DFT results

According to r2SCAN+rVV10, the reaction SiH3CH3(g) → SiH2CH3* + H* (dissociative adsorption; SiH2CH3 goes to the Ge atom and H to the B atom) at the two atoms of one dimer (bare Ge and bare B) on clean Ge(001)-2×1 (2.56 nm² cell) (remark: this method missed its lab check on barriers; a barrierless path may exist; a higher saddle may lie on the way; a lower path may exist; the saddle covers only a later part of the step; the saddle may be that of another motion) has an activation energy relative to the initial point of the path of 0.08 eV, an ETS relative to separated reactants of -0.58 eV and an Ea,rev of 1.18 eV.
According to rev-vdW-DF2//r2SCAN+rVV10, the reaction N-BCl2* + N2H4 → N-BCl(NHNH2)* + HCl (co-reactant's ligand exchange; following N-H* + BCl3 → N-BCl2* + HCl; the grafted B is bonded to one NH of the surface) on (0001) surface of β-Si3N4 covered by 6.0 NH2 and 6.0 NH per nm² (1.50 nm² cell) (remark: r2SCAN+rVV10 missed its lab check on barriers) has a ΔE‡ (from the adsorbed state) of 0.55 eV, an ETS relative to separated reactants of -0.49 eV, a reverse barrier height with respect to the products in their adsorbed state of 0.17 eV and an overall activation energy, largest rise from any state to a later one, with desorption included of 0.76 eV.